Simulation summary

Formula; Symmetry; Theory; Result
Ir₄Ta₃LiSb₄; #121; DFT-r2SCAN; "shortest Ta–Ir bond length 2.61 Å; shortest Ir–Sb bond length 2.62 Å; shortest Li–Ir bond length 2.85 Å"
NbLiBr₆; #148; r2SCAN+rVV10; "average Bader volume of Li 3.9 Å3; average Bader volume of Nb 12.2 Å3; average Bader volume of Br 33.7 Å3"